First-principles data

* InAlN₂ (space group Cm), As dopant on a N site (site 4 of 4), 1 of 16 replaced: PET-MAD-S 1.6 (machine-learned potential) ΔE_sub 3.09 eV
* hexagonal Na3Sb (space group P63/mmc), Mg substituting for Na (11-fold site), 1 in 18: PBE (remark: doubtful: it includes the strain energy of another functional's geometry) ΔE_sub 1.03 eV
* ZnMgCd₂S₃Te (space group Pm), In dopant on a Cd site (next to 3 S and 1 Te), 1 of 8 replaced: r²SCAN+rVV10 (remark: doubtful: it includes the strain energy of another functional's geometry) ΔE_sub 1.25 eV
* SnGe3Se8 (space group P-4), Si substituting for Ge (site 1 of 2), 1 in 6: r2SCAN (remark: doubtful: it includes the strain energy of another functional's geometry) ΔE_sub -0.63 eV
* HfTi2N3 (space group P-3m1), Zr substituting for Ti, 1 in 8: PET-OMat-S (machine-learned potential) ΔE_sub 0.10 eV
* K₆Cl₅Br (space group P2/m), Sr dopant on a K site (site 4 of 4), 1 of 12 replaced: PET-OMAD-S (machine-learned potential) ΔE_sub -0.64 eV
* Ru₂ThGe₂ (space group I4/mmm), Sn dopant on a Ge site, 1 of 10 replaced: PET-MAD-S 1.6 (machine-learned potential) ΔE_sub 1.07 eV
* Al₂NP (space group R3m), Ge dopant on a P site, 1 of 7 replaced: PBEsol (remark: doubtful) ΔE_sub 2.02 eV
* L11 PdPt, Cu dopant on a Pt site, 1 of 16 replaced: PBE ΔE_sub -0.09 eV
* SnCu₄As₁₀ (space group R3m), Pt dopant on a Cu site (4-fold site), 1 of 8 replaced: PBE (remark: doubtful) ΔE_sub -0.04 eV
* Al₂Ru₄NbTi (space group R-3m), Mo dopant on a Nb site, 1 of 4 replaced: PBE (remark: doubtful: it includes the strain energy of another functional's geometry) ΔE_sub 0.70 eV
* Al₆WNb (space group Cmmm), Zn dopant on an Al site (site 1 of 3), 1 of 24 replaced: rev-vdW-DF2 (remark: doubtful: it includes the strain energy of another functional's geometry) ΔE_sub -0.18 eV
* AlInPAs (space group P3m1), Ga dopant on an Al site (site 1 of 3), 1 of 9 replaced: r2SCAN ΔE_sub 0.42 eV
* SiGe (space group Pmma), Ga substituting for Ge (next to 2 Ge and 2 Si), 1 in 16: PBE ΔE_sub 0.42 eV
* CdPbSe₂ (space group R-3m), In dopant on a Pb site, 1 of 7 replaced: PBEsol (remark: doubtful) ΔE_sub 0.34 eV
* Al₈Se₅S₃ (space group Pm), Cd dopant on an Al site (site 7 of 8), 1 of 16 replaced: r²SCAN+rVV10 (remark: doubtful: it includes the strain energy of another functional's geometry) ΔE_sub 1.71 eV
* Ge2SSe (space group Pmn21), Ga substituting for Ge (next to 3 S), 1 in 16: MACE-MPA-0 (machine-learned potential) (remark: doubtful: it includes the strain energy of another functional's geometry) ΔE_sub -0.05 eV
* CdTe (space group C2), Al dopant on a Cd site (site 2 of 2), (10-10)-oriented, in-plane biaxial strain of -1.5%, 1 of 12 sites doped: PET-MAD-S 1.6 (machine-learned potential) ΔE_sub 0.45 eV
* Ti3C2F (space group P-4m2), P substituting for C, 1 in 8: r2SCAN ΔE_sub -0.30 eV
* Rb₂ClI (space group P4/mmm), S dopant on a Cl site, 1 of 8 replaced: LDA (remark: doubtful: it includes the strain energy of another functional's geometry) ΔE_sub 3.28 eV
* Cr₂Nb₂CN (space group P4mm), Zr dopant on a Nb site (next to 4 C and 1 N), 1 of 8 replaced: LDA (remark: doubtful: it includes the strain energy of another functional's geometry) ΔE_sub -0.43 eV
* CuLiO (space group I4/mmm), Cd dopant on a Li site, 1 of 12 replaced: PBE ΔE_sub 2.78 eV
* rocksalt LaSe (space group Fm-3m), S dopant on a Se site, 1 of 16 replaced: PET-OMat-S (machine-learned potential) ΔE_sub -0.30 eV
* NiPdGeSi (space group P2₁), Pt dopant on a Ni site, 1 of 8 replaced: r²SCAN+rVV10 (remark: doubtful: it includes the strain energy of another functional's geometry) ΔE_sub -0.21 eV